- Ga4P3F3 (Cm): r²SCAN mean distance from the P site to its first shell of neighbours 2.357 Å
- IrB (Cmcm), -1.5% biaxial strain in the (010) plane: WC density of states within about 0.2 eV of the Fermi level 0.144 states/eV per atom
- cubic WCo₃ intermetallic (Pm3̄n), spins alternating (111) planes: GGA-PBEsol net moment 0.0 μB per atom
- stibnite Sb₂S₃ (Pnma): rev-vdW-DF2 mean electron mass 0.44 electron masses
- rhombohedral cobalt nickel chloride (CoNiCl₆) (R3̄m): rev-vdW-DF2 density 3.252 g/cm³, mean distance to the nearest neighbour 2.246 Å, lattice constant a 10.19 Å, lattice constant c 16.89 Å
- tetragonal PrMnTiSn₂ intermetallic (I4̄m2): MACE-MPA-0 (machine-learned potential) bulk modulus 68 GPa
- tetragonal indium gallium nitride (In₃Ga₂N₅) (I4̄m2): r2SCANh calculated smallest direct gap 1.017 eV
- cubic scandium indium oxide (Sc₃InO) (Pm3̄m): GGA-PBEsol density of states within about 0.2 eV of the Fermi level 0.633 states/eV per atom, shear modulus (Hill average) 69.84 GPa, Young's modulus (Hill average) 172.4 GPa, elastic constant C11 197.3 GPa, elastic constant C12 63.60 GPa, elastic constant C44 71.90 GPa
- corundum-type V₂O₃: AM05 (remark: doubtful: it includes the strain energy of another functional's geometry) energy of formation -2.3 eV per atom [measured: formation enthalpy -296 kcal/mol (298 K)]
- tetragonal barium hafnium tin oxide (BaHfSn₂O₆) (P4mm): LDA (remark: doubtful: it includes the strain energy of another functional's geometry) energy of formation -2.7 eV per atom
- hexagonal zirconium palladium silicide (ZrPdSi) (P6₃mc): rSCAN (remark: doubtful: it includes the strain energy of another functional's geometry) energy of formation -0.9 eV per atom
- cubic potassium vanadium bromide (K₂VBr₆) (Fm3̄m), spins ferromagnetic: GGA-PBEsol volume 29 Å³ per atom
- orthorhombic In₄PAsSb₂ (Aem2), at 1 GPa: r2SCANh calculated band gap 0.6 eV
- monoclinic barium tin oxide (BaSn₂O₃) (C2/c), at 2 GPa: MS1 median energy of the optical transitions 4.653 eV
- triclinic C₈H₇BrO₂ (P1̄), at 4 GPa: GAM (remark: doubtful) hole mass (harmonic mean over directions) 2.271 m_e
- NaF5 (I41/amd): PBE0-1/3 calculated smallest direct gap 3.777 eV, median energy of the optical transitions 4.164 eV
- monoclinic In₂Si₂O₇ (P2₁/m), +0.75% uniaxial strain along [100]: GGA-PBEsol (remark: doubtful) hole mass (harmonic mean over directions) 3.769 m_e
- MnBi2O6 (P-31m), on the lattice of MgBi2O6: r²SCAN density of states within about 0.2 eV of the Fermi level 0.336 states/eV per atom, spin polarisation near the Fermi level -5.18 %
- orthorhombic silver aluminum sulfide (AgAlS₂) (Pna2₁), +1.5% uniaxial strain along [001]: r2SCAN+SOC mean electron mass 0.24 electron masses
- rhombohedral yttrium rhodium hydride (YRhH₆) (R3̄m): PET-OMat-S (machine-learned potential) energy of formation -0.4 eV per atom
- tetragonal Pd₃Co₃Ni intermetallic (I4mm): MACE-MPA-0 (machine-learned potential) bulk modulus 182 GPa
- tetragonal zirconium ruthenium germanide (Zr₂RuGe₂) (P4/mbm), +0.5% uniaxial strain along [110]: HSEsol calculated band gap 0.0 eV
- rhombohedral barium cobalt fluoride (BaCoF₆) (R3̄m): PBEsol+SOC density of states within about 0.2 eV of the Fermi level 0.827 states/eV per atom, largest spin moment on one atom 0.764 μB, largest orbital moment on one atom, in size 0.233 μB
- trigonal Ge₅Si₁₀C (P3m1): LAK density of states within about 0.4 eV of the Fermi level 0.036 states/eV per atom
- orthorhombic C₄H₁₁NO₂Te (Pmn2₁): rVV10 energy of formation -0.2 eV per atom
- monoclinic niobium titanium selenide (Nb₂TiSe₆) (C2/m): rVV10 energy of formation -0.9 eV per atom
- tetragonal sodium manganese tin sulfide (Na₂MnSnS₄) (I4̄): PET-OMat-S+D3(BJ) (machine-learned potential) (remark: doubtful: it relaxed to a cell whose proportions differ from the given one's by over 8%) volume 24 Å³ per atom
- trigonal Pb₃Zn₃SeTe₅ (P3m1): GGA-PBEsol volume 34 Å³ per atom
- tetragonal Mn₂Ga₅ intermetallic (P4/mbm), -4.5% biaxial strain in the (001) plane, other dimensions held: PBEsol+DMFT largest lasting moment of a d shell in the paramagnet 1.726 μB, largest instantaneous moment of a d shell 2.487 μB
- CuV2Se4 (C2/m): HSE calculated band gap 0.0 eV
- cubic Cr₃In intermetallic (Pm3̄n): GGA-PBEsol (remark: doubtful: the cell is unstable against strain in DFT) shear modulus (Hill average) 54.12 GPa, Young's modulus (Hill average) 149.4 GPa, elastic constant C11 271.2 GPa, elastic constant C12 177.4 GPa, elastic constant C44 59.58 GPa, Poisson's ratio (Hill average) 0.381
- Hf3TiCu2 (Amm2): r²SCAN volume 18 Å³ per atom